Computed values

Task: estimate the DFT-r2SCAN result for monoclinic ZrZnLa2O6 in P2_1/c.
Answer: volume 13.4 Å³ per atom